Calculated properties

| Compound | Symmetry | Theory | Elastic constant C44 [GPa] | Poisson's ratio (Hill average) | Vickers hardness (empirical estimate) [GPa] | Longitudinal speed of sound in a polycrystal [km/s] | Transverse speed of sound in a polycrystal [km/s] | Elastic Debye temperature [K] |
|---|---|---|---|---|---|---|---|---|
| Ga6PAs5 | P3m1 | PET-OMAD-S+D3(BJ) (machine-learned potential) | 32.47 | 0.269 | 5.927 | 4.848 | 2.724 | 324.3 |